We ran DD-r²SCANH on InAl3P2Sb2 in Cmm2 and found that its theoretical max. energy gap near EF is 1.286 eV and its theoretical energy gap between occupied and unoccupied states is 1.286 eV.
We ran r²SCAN+SOC on a (100)-oriented InAl2NP2 surface in I-4m2 (5.6 Å film) and found that its surface energy is 1.0 J m⁻².
When Sc substituting for Sr (site 3 of 4) in Sr7Ca3 in C2/m (2.86% Sc) is calculated with DFT-r2SCAN, the electronic DOS in a window of about ±0.4 eV centered on the Fermi energy is 1.231 states/eV per atom.
We ran DFT-PBEsol on a (100)-oriented Ni2GaGe2 surface in Pmmn (6.0 Å film) and found that its work function φ is 4.8 eV.
When a (101) film of Ti3RuZn2 (about 9 Å thick ({310} on the underlying cubic axes), with Zr for the outermost Ti) is calculated with HSE12s (remark: doubtful), the work function φ is 3.5 eV.
When a (001) film of ScZrBi (about 8 Å thick (on the ordered crystal's own axes), with Lu for the outermost Sc) is calculated with DFT-r2SCAN, the electronic DOS in a window of about ±0.2 eV centered on the Fermi energy is 0.749 states/eV per atom.
When a (010)-oriented SrCrMn2F8 surface in Cmmm (11.1 Å film) is calculated with DFT-HSE06 (remark: not the ground state), the highest spin moment of any atom is 4.467 μB.
When a Nb atom occupying a Rh lattice site (Nb_Rh) in PdRhSe3 in R-3 (1 in 6) is calculated with PET-OMAD-S (machine-learned potential), the energy of substitution is -0.3 eV.
We ran DFT-r2SCAN on Rb6Ag3Cr3Se2Cl16 in P1 (middle pair) and found that its minimum distance between the two selenium atoms is 2.858 Å.
When a Ti atom occupying a Zr lattice site (Ti_Zr) in ZrTaCo4 in F-43m (1 in 4) is calculated with r²SCAN+rVV10, the electronic DOS in a window of about ±0.4 eV centered on the Fermi energy is 1.060 states/eV per atom, the spin polarization P close to the Fermi level is -0.13 %, the net spin magnetisation per cell is 19.98 μB and the highest spin moment of any atom is 1.535 μB.
We ran PBEsol+DMFT on a (100)-oriented VSiSb surface in P4/nmm (8.8 Å film) and found that its largest persistent d-electron local moment in the paramagnet is 1.653 μB and its largest instantaneous d-electron local moment is 2.470 μB.
When ZrCoGa2 in Cmcm is calculated with DFT-HSE06 (remark: doubtful: it includes the strain energy of another functional's geometry), the formation energy is -0.4 eV per atom.
We ran DFT-r2SCAN on a (110)-oriented Ca2AuGa surface in Fm-3m (10.2 Å film) (remark: doubtful) and found that its electronic DOS in a window of about ±0.2 eV centered on the Fermi energy is 0.637 states/eV per atom.
We ran BEEF-vdW on Fe2Pt2Ni3 in I4/mmm and found that its net magnetization is 1.1 μB/atom.
We ran DFT-HSE06 on Lu substituting for Y (next to 6 S) in Y6Se2S3 in C2/m (1 in 18) and found that its energy of substitution is 0.4 eV.
We ran DFT-r2SCAN on Sc4P3Se in Pm-3m and found that its bulk modulus B is 102 GPa.